DFT results

- Au2Zn2Sn (I4/mmm, tetragonal): DFT-PBEsol net moment 0.00 μB per atom
- scandium sesquitelluride (Sc2Te3) (Immm, orthorhombic): r²SCAN+rVV10 static permittivity 23.4